corundum (alumina), C_i, charge +1, spin 1/2, about C1 symmetry, nucleus: Al with 6 O at 1.84 to 2.03 Å, 2.5 Å from the atom with the most spin; HSE06 hybrid DFT (remark: this charge is never the stable one; the isotropic part lacks core polarization); aluminum-27 A-tensor principal value closest to zero: 16.2 MHz; principal ²⁷Al hyperfine coupling of second-largest magnitude: 17.1 MHz; largest-magnitude principal component of A(²⁷Al): 21.0 MHz